Calculated properties

Ca8Ir2Pd (Cm) by r²SCAN → nearest-neighbour Ca–Ir distance 2.84 Å, nearest-neighbour Ca–Pd distance 3.06 Å
TiTaFeRu (P4mm) by r²SCAN → DOS(E_F) 0.55 per eV per atom